| Formula | Space group | Theory | Result |
|---|---|---|---|
| Cs2Se2Cl | C2/m | r²SCAN+rVV10 | interband part of Im ε(ω) at a photon energy of 0.5 eV 8.7; interband part of Im ε(ω) at a photon energy of 0.75 eV 7.3; interband part of Im ε(ω) at a photon energy of 1 eV 11; interband part of Im ε(ω) at a photon energy of 1.25 eV 6.4; interband part of Im ε(ω) at a photon energy of 1.5 eV 4.7; interband part of Im ε(ω) at a photon energy of 2 eV 2.3 |
| WMo4 | I4/m | r²SCAN | interband part of Im ε(ω) at a photon energy of 0.5 eV 19; interband part of Im ε(ω) at a photon energy of 0.75 eV 21; interband part of Im ε(ω) at a photon energy of 1 eV 21; interband part of Im ε(ω) at a photon energy of 1.25 eV 19; interband part of Im ε(ω) at a photon energy of 1.5 eV 21; interband part of Im ε(ω) at a photon energy of 2 eV 30 |
| La3Cu4Si4 | No. 71 | r²SCAN | interband part of Im ε(ω) at a photon energy of 0.5 eV 42; interband part of Im ε(ω) at a photon energy of 0.75 eV 38; interband part of Im ε(ω) at a photon energy of 1 eV 25; interband part of Im ε(ω) at a photon energy of 1.25 eV 20; interband part of Im ε(ω) at a photon energy of 1.5 eV 17; interband part of Im ε(ω) at a photon energy of 2 eV 14 |
| LaGaSi2 | No. 164 | r²SCAN | interband part of Im ε(ω) at a photon energy of 3 eV 20; interband part of Im ε(ω) at a photon energy of 5 eV 7.8 |
| Ru5InSi4 | No. 123 | r²SCAN | interband part of Im ε(ω) at a photon energy of 3 eV 13; interband part of Im ε(ω) at a photon energy of 5 eV 7.4 |
| Sc3AgC | No. 221 | r²SCAN | interband part of Im ε(ω) at a photon energy of 3 eV 12; interband part of Im ε(ω) at a photon energy of 5 eV 7.3 |
| ZrTaGa | No. 69 | r²SCAN | interband part of Im ε(ω) at a photon energy of 3 eV 16; interband part of Im ε(ω) at a photon energy of 5 eV 9.1 |
| Ti2Nb3Sn2 | C2/m | r²SCAN | interband part of Im ε(ω) at a photon energy of 0.5 eV 68; interband part of Im ε(ω) at a photon energy of 0.75 eV 53; interband part of Im ε(ω) at a photon energy of 1 eV 38; interband part of Im ε(ω) at a photon energy of 1.25 eV 34; interband part of Im ε(ω) at a photon energy of 1.5 eV 31; interband part of Im ε(ω) at a photon energy of 2 eV 25 |
| Ag2Au8Zn3 | Cmmm | r²SCAN | interband part of Im ε(ω) at a photon energy of 3 eV 5.8; interband part of Im ε(ω) at a photon energy of 5 eV 4.5 |
| Ta3RhPt2 | P4/mmm | r²SCAN | interband part of Im ε(ω) at a photon energy of 0.5 eV 54; interband part of Im ε(ω) at a photon energy of 0.75 eV 33; interband part of Im ε(ω) at a photon energy of 1 eV 28; interband part of Im ε(ω) at a photon energy of 1.25 eV 28; interband part of Im ε(ω) at a photon energy of 1.5 eV 27; interband part of Im ε(ω) at a photon energy of 2 eV 30 |
| TaRh2 | No. 12 | r²SCAN | interband part of Im ε(ω) at a photon energy of 0.5 eV 53; interband part of Im ε(ω) at a photon energy of 0.75 eV 50; interband part of Im ε(ω) at a photon energy of 1 eV 43; interband part of Im ε(ω) at a photon energy of 1.25 eV 32; interband part of Im ε(ω) at a photon energy of 1.5 eV 30; interband part of Im ε(ω) at a photon energy of 2 eV 29 |
| SrLa2InN | No. 123 | r²SCAN+rVV10 | interband part of Im ε(ω) at a photon energy of 3 eV 7.7; interband part of Im ε(ω) at a photon energy of 5 eV 6.5 |